Computed values

wurtzite aluminium nitride (P63mc), Si(Al)–O(N) pair, charge +1, spin 1/2, about Cs symmetry, nucleus: Al with 4 N at 1.87 to 1.92 Å, 3.02 Å from the atom with the most spin, mean of 2 alike by r²SCAN on HSE06 geometries (remark: this charge is never the stable one) => quadrupole coupling eQVzz/h of ²⁷Al 4.07 MHz, net spin on the atom (in its Voronoi cell) 0.013 electrons